Simulation summary

Within PBE0-D3(BJ), the gas-phase reaction SnH2Et2 → SnHEt2 + H is found to have a Sn-H distance to the leaving ligand in the reactant of 1.719 Å, a total Wiberg-Mayer bond order to the leaving ligand of 0.93, a relaxed force constant of the bond that breaks of 210 N/m, a Bader charge on the leaving ligand in the reactant of -0.37 e and an electronic dissociation energy to unrelaxed fragments of 321 kJ/mol.